First-principles data

MACE-MPA-0 (machine-learned potential) gives MgHf4TiNi6 in Imm2 a shear modulus (Hill average) of 39.98 GPa, a Young's modulus (Hill average) of 108.1 GPa, a highest zone-centre vibration of the computed cell of 262.8 cm⁻¹, an energy of mixing from MgTi5Ni6 and MgHf5Ni6 in the Immm structure of -2.254 meV/atom, a Poisson's ratio (Hill average) of 0.352 and a longitudinal speed of sound in a polycrystal of 4.166 km/s.

r2SCAN predicts that a neutral Ta vacancy (9-fold site) in T2-Ta₅B₂Si (32-atom cell) has a density of states within about 0.4 eV of the Fermi level of 0.341 states/eV per atom.

HSE12s predicts that V substituting for Ta (site 2 of 2) in 6R-TaS2 in R3m (1 in 8) (remark: doubtful: the run may have ended in a false, metastable or unconverged electronic or spin state) has a net spin moment of the cell of 1.157 μB.

r2SCAN predicts that Ni₄RhAl₅ in P4/mmm, No. 123 has a lattice constant a of 2.890 Å, a lattice constant c of 14.43 Å, a density of 6.513 g/cm³, a mean distance to the nearest neighbour of 2.494 Å and a mean distance from Rh to its 14 nearest neighbours of 2.713 Å.

HSE03 gives Zr₂TiS₄Se₂ in Cm, No. 8 a computed smallest direct gap of 1.071 eV.

r2SCAN gives Fe substituting for Mn in Mn2VPO7 in Cm (1 in 8) a net spin moment of the cell of 39 μB and a largest spin moment on one atom of 4.207 μB.

MACE-MPA-0 (machine-learned potential) gives a (100) slab of LiZnPO₄ in I4̄, No. 82 (7.1 Å film) a surface energy of 0.64 J/m2.

MVS gives Cl incorporated on the Se sublattice (site 2 of 2) in In₅Se₆ in C2/m, No. 12 (5.56% Cl) a density of states within about 0.4 eV of the Fermi level of 0.192 states/eV per atom.

r2SCAN predicts that Zr₂Pt₄S₆AsSe₅ in P3m1, No. 156 (middle pair) has a density of states within about 0.4 eV of the Fermi level of 0.210 states/eV per atom.

r2SCAN gives Li incorporated on the vanadium sublattice in VIr₃ in Pm3̄m, No. 221 (1 in 8) a substitution energy of 1.49 eV.

HSE06 gives a (112̄0) slab of Sc₄GaAlN₂ in P6̄m2, No. 187 (8.0 Å film) (remark: doubtful: it includes the strain energy of another functional's geometry) a surface energy of 1.57 J/m2.

r2SCAN+rVV10+SOC gives a (110) slab of HfZr₃Au₂ in P4mm, No. 99 (4.6 Å film) (remark: doubtful: it includes the strain energy of another functional's geometry) a surface energy of 2.03 J/m2.

LDA gives a neutral Se vacancy (site 1 of 3) in Pb₆Se₅Te in Pmmm, No. 47 (24-atom cell, from the pure elements) (remark: doubtful: it includes the strain energy of another functional's geometry) a formation energy of 2.63 eV.

HSE06 predicts that a (110)-oriented film of MgYPt₂ (about 7 Å thick) (remark: doubtful) has a density of states within about 0.2 eV of the Fermi level of 0.250 states/eV per atom.

HSE06 gives a neutral Y vacancy in Y2Sc4InN7 in C2/m (42-atom cell, from the pure elements) (remark: doubtful: it includes the strain energy of another functional's geometry) a formation energy of 10.83 eV.

LDA predicts that Cl incorporated on the S sublattice in Sr₂Fe₃O₃S₂ in Pbam, No. 55 (1 in 8) has a density of states within about 0.4 eV of the Fermi level of 0.609 states/eV per atom, a spin polarisation near the Fermi level of -61.31 %, a net spin moment of the cell of 44.35 μB and a largest spin moment on one atom of 3.345 μB.

r2SCAN+rVV10 gives Ge incorporated on the Ti sublattice in 1T-TiTe₂ (25% Ge) a density of states within about 0.4 eV of the Fermi level of 0.480 states/eV per atom.

r2SCAN gives Mn incorporated on the Sb sublattice in Ba₂MgSbO₆ in Fm3̄m, No. 225 (1 in 4) (remark: doubtful: the cells may be in different spin or electronic states, so their differences needn't come from the stated change) a density of states within about 0.4 eV of the Fermi level of 0.527 states/eV per atom.

r2SCAN predicts that Mo incorporated on the Zr sublattice in Zr₂Fe₂In in P4/mbm, No. 127 (1 in 12) has a density of states within about 0.4 eV of the Fermi level of 0.702 states/eV per atom, a spin polarisation near the Fermi level of -10.29 %, a net spin moment of the cell of 19.75 μB and a largest spin moment on one atom of 2.212 μB.

HISS gives a (100) slab of FrNaH₂ in P4/nmm, No. 129 (4.5 Å film) an electron affinity of 0.74 eV.

HSE06+D3 predicts that a two-dimensional crystal of SrS₂O₆ in R3, No. 146 (1 layer) has an ionization energy of 9.10 eV.

PBEsol predicts that In₂Ga₂Al₂AsSb₅ in P1, No. 1 (remark: doubtful: the gap is so narrow that the bands may be inverted) has a mean electron effective mass of 0.02 m_e.

PBEsol predicts that a neutral Si vacancy (site 2 of 2) in Ti₂Si in P31m, No. 157 (27-atom cell, Si-rich) has a formation energy of 3.74 eV.

r2SCAN predicts that the (100) surface of La5NS4 in R-3m (13.6 Å film) has a density of states within about 0.2 eV of the Fermi level of 0.507 states/eV per atom.